First-principles data

In2Ga5As2Sb5 in Imm2, neutral Ga vacancy (site 2 of 3), 28-atom cell
functional: r2SCAN
average nearest-neighbor outward relaxation at the defect site: -0.205 Å
largest displacement magnitude among host-lattice atoms: 0.268 Å

MgS in P42/mnm, (100) surface, 10.2 Å film
functional: TASK
conduction band minimum below the vacuum level: 1.4 eV

Ni2ZrGe2 in P4/nmm
functional: HSE06
density of electronic states g(E) within roughly 0.4 eV on either side of the Fermi level: 0.369 states/eV per atom

Ni7Sn in Fm-3m, neutral Ni-on-Sn antisite, 32-atom cell, Sn-rich
functional: r2SCAN
defect formation energy: 0.3 eV

AgAuTe in C2/m
functional: HSE06
density of electronic states g(E) within roughly 0.2 eV on either side of the Fermi level: 0.115 states/eV per atom

IrGeSe, slab model of the (001) surface, ≈14-Å-thick layer with the outermost Se substituted by S, indices in the ordered crystal's lattice basis
functional: PBEsol
average distance from each atom to its closest neighbor: 2.401 Å
vertical distance between the top and bottom atoms: 12.37 Å
nearest-neighbor distance between a substituted site and the rest of the film: 2.334 Å

Sc₆CoAg₂ in Amm2, orthorhombic
functional: HSE06
density of electronic states g(E) within roughly 0.4 eV on either side of the Fermi level: 0.968 states/eV per atom

tetragonal SrMoO₄, In_{Sr}, 1 out of 4
functional: r2SCAN
cell length a: 5.375 Å
length of lattice vector c: 11.81 Å
⟨dNN⟩ (dopant site, 8-fold coordination): 2.509 Å
volumetric strain based on volume per atom: -3.111 %

TlHgCl₃ in Pnma, orthorhombic
functional: LDA
remark: doubtful: it includes the strain energy of another functional's geometry
ΔHf: -0.9 eV atom⁻¹

Cd₄Se₃Te in R3m, rhombohedral, (112̄0)-oriented surface, 4.4 Å slab
functional: HSE06
average distance from each atom to its closest neighbor: 2.602 Å
vertical distance between the film's topmost and bottommost nuclei: 3.045 Å
separation of the closest pair of atoms: 2.574 Å

Pt₂AuZn₆ in C2/m, monoclinic
functional: HSEsol
density of electronic states g(E) within roughly 0.4 eV on either side of the Fermi level: 0.212 states/eV per atom

HfCuZn in P-62m
functional: HSE06
remark: doubtful: it includes the strain energy of another functional's geometry
ΔHf: -0.2 eV atom⁻¹

Al₂PAs in P4̄m2, tetragonal, Te_{As}, doped with 25% tellurium
functional: r2SCAN
cell length a: 3.968 Å
length of lattice vector c: 11.29 Å
⟨dNN⟩ (dopant site, 4-fold coordination): 2.702 Å
volumetric strain based on volume per atom: 2.680 %

TaNb₄Cu₄Si₄ in I4/m, tetragonal, Ag_{Cu}, 1 out of 8
functional: r2SCAN+rVV10
density of electronic states g(E) within roughly 0.4 eV on either side of the Fermi level: 0.308 states/eV per atom

normal spinel MgAl₂O₄, Sr_{Mg}, 1 out of 8
functional: PBEsol
energy of substitution: 1.8 eV

RbO₄I in I4₁/a, tetragonal, (001)-oriented surface, 12.9 Å slab
functional: MVS
conduction band minimum below the vacuum level: 4.3 eV

Cs₂VOF₅ in I4mm, tetragonal, (100)-oriented surface, 9.3 Å slab
functional: AM05
surface energy γ: 0.1 J/m²

Au₄In₅Sn₃ in I4̄2m, tetragonal
functional: PBEsol
ΔHf: -0.2 eV atom⁻¹

wurtzite-derived Zn₂PN₃, Co_{P}, 1 out of 6
functional: r2SCAN
energy of substitution: 4.8 eV

Au3Ga2Al, (001) film, about 10 Å thick ({001} on the underlying tetragonal axes)
functional: HSE06
remark: doubtful
density of electronic states g(E) within roughly 0.2 eV on either side of the Fermi level: 0.208 states/eV per atom

GaSb in R-3m, (0001) surface, 14.2 Å film
functional: r2SCAN
vacuum work function: 5.0 eV
lab value: GaSb (cubic, F-43m): work function = 4.76 eV (300 K)

Zr₂AgAl₂ in P4/mbm, tetragonal, (100)-oriented surface, 13.2 Å slab
functional: r2SCAN+SOC
density of electronic states g(E) within roughly 0.2 eV on either side of the Fermi level: 0.539 states/eV per atom

Tl₂Hg₃Se₄ in C2/c, monoclinic, V_{Tl}⁰, relative to the pure elements, supercell of 36 atoms
functional: PBEsol
defect formation energy: 1.4 eV

Pb4Ti2ZrSnO12 in Fmm2
functional: LDA
remark: doubtful: it includes the strain energy of another functional's geometry
enthalpy of mixing ΔH_mix from the Pmm2 end members Pb₂TiSnO₆ and Pb₂TiZrO₆: -12.21 meV atom⁻¹

Ta₅W₃ in P4/mmm, tetragonal, W_{Ta}⁰ (site 2 of 3), 32-atom host supercell
functional: AM05
density of electronic states g(E) within roughly 0.4 eV on either side of the Fermi level: 0.867 states/eV per atom

antiferroelectric NaCN, (001)-oriented surface, 9.7 Å slab
functional: r2SCAN
ionization potential: 7.4 eV

K₂NbCl₆ in P4/mnc, tetragonal, I_{Cl} (1-fold site), 1 out of 24
functional: r2SCAN
energy of substitution: 1.1 eV

SbBrCl3 in P1, S substituting for Br (site 1 of 2), 1 in 6
functional: HSE06+D3(BJ)
remark: doubtful
calculated maximum bandgap in the neighbourhood of the Fermi energy: 1.968 eV

GeSi₁₁ in Fmm2, orthorhombic, In_{Si} (site 6 of 8), 1 out of 33
functional: PBEsol
remark: doubtful
M_tot per cell: 0.172 Bohr magnetons
largest local magnetic moment (spin contribution): 0.014 Bohr magnetons

In5Al3As8 in Cm, neutral As vacancy (site 7 of 8), 32-atom cell, from the pure elements
functional: PBEsol
defect formation energy: 2.4 eV

ScAgGa in P6₃/mmc, hexagonal
functional: PET-MAD-S 1.6 (machine-learned potential)
elastic constant C44: 38.87 GPa
Hill-averaged Poisson ratio: 0.276
longitudinal acoustic velocity (polycrystalline average): 4.736 km/s
polycrystalline shear wave velocity: 2.636 km/s
Debye temperature from elastic constants: 331.2 K

BaCa2MgSnSiO8 in P3
functional: HSE06
volume per atom: 14 Å³ per atom